With transition-state theory on RPBE//r2SCAN+rVV10, we obtain for the reaction SiH2I2(g) → SiH2I* + I* (dissociative adsorption; SiH2I goes to the Ge rest atom and I to the Ge adatom) at an adatom and the nearest rest atom (bare Ge and bare Ge) on clean (111) surface of germanium in its 2×2 adatom reconstruction (1.66 nm² simulation cell) (remark: r2SCAN+rVV10 missed its lab check on barriers) a log10 of the reaction rate per free site in s⁻¹ from the gas at 1 Torr and 300 °C of -3.6, a log10 of the reaction rate per free site in s⁻¹ from the gas at 1 Torr and 400 °C of -3.0 and a log10 of the reaction rate per free site in s⁻¹ from the gas at 1 Torr and 500 °C of -2.6.

Calculations on the reaction N-SiI3* + NH3 → N-SiI2(NH2)* + HI (co-reactant's ligand exchange; following N-H* + SiI4 → N-SiI3* + HI; the grafted Si is bonded to one NH of the surface) on (0001) face of β-Si3N4 bearing 6.0 NH2 and 6.0 NH per 100 Å² (computational cell spanning 1.50 nm^2) with transition-state theory on HSE06-D3(BJ)//r2SCAN+rVV10 (remark: r2SCAN+rVV10 missed its lab check on barriers) yield a log10 of the reaction rate per free site (s⁻¹) from the gas phase at 1 Torr and 100 °C of -1.0, a log10 of the reaction rate per free site (s⁻¹) from the gas phase at 1 Torr and 200 °C of -0.5, a log10 of the reaction rate per free site (s⁻¹) from the gas phase at 1 Torr and 300 °C of -0.2 and a log10 of the reaction rate per free site (s⁻¹) from the gas phase at 1 Torr and 400 °C of 0.0.

With transition-state theory on HSE06-D3(BJ)//r2SCAN+rVV10, we obtain for the etch step (*CH2)Si(CH3)3 + HCl(g) → *CH3 + SiCl(CH3)3(g) (HCl breaking the last Si-C back bond) on α-cristobalite SiO2(101) slab terminated by 4.9 single Si–OH groups per nm² of surface (lateral cell size: 1.63 nm²) (remark: r2SCAN+rVV10 missed its lab check on barriers) a log10 of the reaction rate per free site in s⁻¹ from the gas phase at 1 Torr and 25 °C of -11.8, a log10 of the reaction rate per free site in s⁻¹ from the gas phase at 1 Torr and 250 °C of -5.8, a log10 of the reaction rate per free site in s⁻¹ from the gas phase at 1 Torr and 600 °C of -2.6, a base-10 logarithm of the first-order rate constant in s⁻¹ for reaction of the adsorbed reactant at 25 °C of -6.4, a base-10 logarithm of the first-order rate constant in s⁻¹ for reaction of the adsorbed reactant at 250 °C of 1.6 and a base-10 logarithm of the first-order rate constant in s⁻¹ for reaction of the adsorbed reactant at 600 °C of 5.9.

Calculations on the etch step (*Si)SiBr3 + Br(g) → *Si• + SiBr4(g) (Br• breaking the last Si-Si back bond; once the site has reacted with 2 HBr) on Si(100)-(2×1), with one H on each dimer atom (1.18 nm² cell) with transition-state theory on r2SCAN+rVV10 (remark: this method missed its lab check on barriers; a barrierless path may exist; semilocal DFT tends to lower or remove radicals' barriers; the path was followed in a higher electronic state; without the halogen atom's spin-orbit coupling) yield a log10 of the reaction rate per free site (s⁻¹) from the gas at 1 Torr and 25 °C of 0.1, a log10 of the reaction rate per free site (s⁻¹) from the gas at 1 Torr and 250 °C of 1.8 and a log10 of the reaction rate per free site (s⁻¹) from the gas at 1 Torr and 600 °C of 2.7.

Calculations on the etch step (*Ge)2(*GeH)Si(OH) + H2O(g) → (*Ge)2Si(OH)2 + *GeH2 (H2O breaking the Si-Ge dimer bond) on Si0.5Ge0.5(100), with OH on each dimer's Si and H on its Ge, on alternate sides of the row (at the Si that starts bonded to O at 1.66, Ge at 2.39, Ge at 2.39 and Ge at 2.46 Å, whose 2.46 Å bond breaks, 1.22 nm² cell) with transition-state theory on RPBE//r2SCAN+rVV10 (remark: r2SCAN+rVV10 missed its lab check on barriers; one random arrangement of the alloy) yield a log10 of the reaction rate per free site in s⁻¹ from the gas phase at 1 Torr and 25 °C of -19.3, a log10 of the reaction rate per free site in s⁻¹ from the gas phase at 1 Torr and 250 °C of -10.1, a log10 of the reaction rate per free site in s⁻¹ from the gas phase at 1 Torr and 600 °C of -5.1, a base-10 logarithm of the first-order rate constant in s⁻¹ for reaction of the adsorbed reactant at 25 °C of -12.3 and a base-10 logarithm of the first-order rate constant in s⁻¹ for reaction of the adsorbed reactant at 250 °C of -1.6.

Calculations on the etch step CH2F2(g) → CH2F (on 1 Al and 1 O) + F (on 1 Al) (CH2F2 breaking its C-F bond) on bare α-Al2O3(1-102) (1.22 nm² cell) with transition-state theory on HSE06-D3(BJ)//r2SCAN+rVV10 (remark: not checked against measurements) yield a log10 of the reaction rate per free site in s⁻¹ from the gas phase at 1 Torr and 250 °C of -6.9, a log10 of the reaction rate per free site in s⁻¹ from the gas phase at 1 Torr and 600 °C of -3.3, a base-10 logarithm of the first-order rate constant in s⁻¹ for reaction of the adsorbed reactant at 25 °C of -13.3, a base-10 logarithm of the first-order rate constant in s⁻¹ for reaction of the adsorbed reactant at 250 °C of -1.9 and a base-10 logarithm of the first-order rate constant in s⁻¹ for reaction of the adsorbed reactant at 600 °C of 4.2.

Calculations on the etch step CHF3(g) → CHF2 (on 1 Ag) + F (on 3 Ag) (CHF3 breaking its C-F bond) on Ag (111) surface, no adsorbates (in-plane supercell area: 1.15 nm2) with transition-state theory on rev-vdW-DF2//r2SCAN+rVV10 (remark: not checked against measurements) yield a log10 of the reaction rate per free site (s⁻¹) from the gas at 1 Torr and 25 °C of -26.2, a log10 of the reaction rate per free site (s⁻¹) from the gas at 1 Torr and 250 °C of -13.2, a log10 of the reaction rate per free site (s⁻¹) from the gas at 1 Torr and 600 °C of -6.1 and a log10 of the first-order rate constant in s⁻¹ for reaction of the adsorbed reactant at 25 °C of -17.8.

Calculations on the reaction H2O → OH* + H* (dissociative adsorption) on uncovered Co(0001) surface (0.84 nm² simulation cell) with transition-state theory on RPBE//r2SCAN+rVV10 (remark: r2SCAN+rVV10 missed its lab check on barriers) yield a log10 of the reaction rate per free site in s⁻¹ from the gas at 1 Torr and 100 °C of -10.1, a log10 of the reaction rate per free site in s⁻¹ from the gas at 1 Torr and 200 °C of -7.4, a log10 of the reaction rate per free site in s⁻¹ from the gas at 1 Torr and 300 °C of -5.6 and a log10 of the reaction rate per free site in s⁻¹ from the gas at 1 Torr and 400 °C of -4.3.

Calculations on the ligand transfer F* + HBr → Br* + HF, which hands Br to a top In atom (originally bonded to 6 F) on InF3(01-12) (1.17 nm² cell) with transition-state theory on RPBE//r2SCAN+rVV10 (remark: r2SCAN+rVV10 missed its lab check on barriers) yield a log10 of the reaction rate per free site (s⁻¹) from the gas at 1 Torr and 150 °C of 0.0, a log10 of the reaction rate per free site (s⁻¹) from the gas at 1 Torr and 250 °C of 0.6 and a log10 of the reaction rate per free site (s⁻¹) from the gas at 1 Torr and 350 °C of 0.9.

Calculations on the ligand transfer O* + SOF2 → O-SOF* + F*, which hands F to a top Mo atom (originally bonded to 6 O) on clean α-MoO3(010) (in-plane supercell area: 1.29 nm2) with transition-state theory on ωB97M-V//r2SCAN+rVV10 (remark: not checked against measurements; the slab may be too thin) yield a log10 of the reaction rate per free site (s⁻¹) from the gas at 1 Torr and 150 °C of -20.8, a log10 of the reaction rate per free site (s⁻¹) from the gas at 1 Torr and 250 °C of -16.6, a log10 of the reaction rate per free site (s⁻¹) from the gas at 1 Torr and 350 °C of -13.7, a log10 of the first-order rate constant in s⁻¹ for reaction of the adsorbed reactant at 150 °C of -12.1, a log10 of the first-order rate constant in s⁻¹ for reaction of the adsorbed reactant at 250 °C of -7.5 and a log10 of the first-order rate constant in s⁻¹ for reaction of the adsorbed reactant at 350 °C of -4.4.

With transition-state theory on HSE06-D3(BJ)//r2SCAN+rVV10, we obtain for the etch step HF(g) → F (on 1 Ga) + H (on 1 As) (HF splitting its H-F bond, starting over Ga and As) on bare In0.5Ga0.5As(110) (1.46 nm² cell) (remark: not checked against measurements; the alloy is an ordered stand-in) a log10 of the reaction rate per free site in s⁻¹ from the gas phase at 1 Torr and 250 °C of 4.5, a log10 of the reaction rate per free site in s⁻¹ from the gas phase at 1 Torr and 600 °C of 3.9, a base-10 logarithm of the first-order rate constant in s⁻¹ for reaction of the adsorbed reactant at 25 °C of 7.5, a base-10 logarithm of the first-order rate constant in s⁻¹ for reaction of the adsorbed reactant at 250 °C of 9.6 and a base-10 logarithm of the first-order rate constant in s⁻¹ for reaction of the adsorbed reactant at 600 °C of 10.7.

With transition-state theory on HSE06-D3(BJ)//r2SCAN+rVV10, we obtain for the ligand transfer F* + B(CH3)3 → CH3* + BF(CH3)2, which hands CH3 to the added Zr atom (originally bonded to 6 F) on β-ZrF4(100) with one additional formula unit of ZrF4 (in-plane supercell area: 1.54 nm2) (remark: r2SCAN+rVV10 missed its lab check on barriers; a lower path may exist; the products lie above the transition state) a log10 of the reaction rate per free site (s⁻¹) from the gas at 1 Torr and 150 °C of -5.1, a log10 of the reaction rate per free site (s⁻¹) from the gas at 1 Torr and 250 °C of -4.3, a log10 of the reaction rate per free site (s⁻¹) from the gas at 1 Torr and 350 °C of -3.7, a log10 of the first-order rate constant in s⁻¹ for reaction of the adsorbed reactant at 150 °C of 3.8, a log10 of the first-order rate constant in s⁻¹ for reaction of the adsorbed reactant at 250 °C of 5.2 and a log10 of the first-order rate constant in s⁻¹ for reaction of the adsorbed reactant at 350 °C of 6.1.

With transition-state theory on r2SCAN+rVV10, we obtain for the reaction AlMe3 → AlMe2* + Me* (dissociative adsorption) on bare InAs(110) (1.57 nm² cell) (remark: this method missed its lab check on barriers) a log10 of the reaction rate per free site in s⁻¹ from the gas at 1 Torr and 400 °C of 4.5, a log₁₀ of the first-order rate constant for reaction from the adsorbed state, in s⁻¹, at 100 °C of 5.5, a log₁₀ of the first-order rate constant for reaction from the adsorbed state, in s⁻¹, at 200 °C of 7.1, a log₁₀ of the first-order rate constant for reaction from the adsorbed state, in s⁻¹, at 300 °C of 8.2 and a log₁₀ of the first-order rate constant for reaction from the adsorbed state, in s⁻¹, at 400 °C of 8.9.

With transition-state theory on rev-vdW-DF2//r2SCAN+rVV10, we obtain for the reaction H2S → SH* + H* (dissociative adsorption) on clean InP(110) (1.47 nm² simulation cell) (remark: r2SCAN+rVV10 missed its lab check on barriers) a log10 of the reaction rate per free site in s⁻¹ from the gas at 1 Torr and 100 °C of 1.9, a log10 of the reaction rate per free site in s⁻¹ from the gas at 1 Torr and 200 °C of 1.9, a log10 of the reaction rate per free site in s⁻¹ from the gas at 1 Torr and 300 °C of 2.0, a log10 of the reaction rate per free site in s⁻¹ from the gas at 1 Torr and 400 °C of 2.1, a log₁₀ of the first-order rate constant for reaction from the adsorbed state, in s⁻¹, at 100 °C of 2.5 and a log₁₀ of the first-order rate constant for reaction from the adsorbed state, in s⁻¹, at 200 °C of 4.7.

With transition-state theory on HSE06-D3(BJ)//r2SCAN+rVV10, we obtain for the reaction NH2* + N2H4 → NHNH2* + NH3 (surface group's replacement) on amorphous Si2N2O with 1.7 NH2, 3.4 OH and 3.4 NH per nm² (1.18 nm² cell) (remark: not checked against measurements; its edge-sharing tetrahedra may be unusually reactive; one patch of a glass that a learned potential made) a log10 of the reaction rate per free site (s⁻¹) from the gas phase at 1 Torr and 100 °C of -7.3, a log10 of the reaction rate per free site (s⁻¹) from the gas phase at 1 Torr and 200 °C of -5.7, a log10 of the reaction rate per free site (s⁻¹) from the gas phase at 1 Torr and 300 °C of -4.6, a log10 of the reaction rate per free site (s⁻¹) from the gas phase at 1 Torr and 400 °C of -3.9, a log10 of the first-order rate constant in s⁻¹ for barrier crossing from the adsorbed state at 100 °C of -7.0 and a log10 of the first-order rate constant in s⁻¹ for barrier crossing from the adsorbed state at 200 °C of -3.0.

With transition-state theory on r2SCAN+rVV10, we obtain for the etch step CHF3(g) → CHF2 (on 2 Ru) + F (on 1 Ru) (CHF3 breaking its C-F bond) on Ru (0001) surface, no adsorbates (in-plane supercell area: 1.01 nm2) (remark: not checked against measurements; a lower path may exist; its electronic state is in doubt) a log10 of the reaction rate per free site (s⁻¹) from the gas at 1 Torr and 25 °C of -20.0, a log10 of the reaction rate per free site (s⁻¹) from the gas at 1 Torr and 250 °C of -10.1, a log10 of the reaction rate per free site (s⁻¹) from the gas at 1 Torr and 600 °C of -4.6, a log10 of the first-order rate constant in s⁻¹ for reaction of the adsorbed reactant at 25 °C of -13.9, a log10 of the first-order rate constant in s⁻¹ for reaction of the adsorbed reactant at 250 °C of -2.5 and a log10 of the first-order rate constant in s⁻¹ for reaction of the adsorbed reactant at 600 °C of 3.7.